formula; symmetry; theory; remark; E_form [eV/atom]
MoSeTe; P3m1; LDA; doubtful: it includes the strain energy of another functional's geometry; -0.48
AgSnF6; P-1; r²SCAN; doubtful: it includes the strain energy of another functional's geometry; -2.13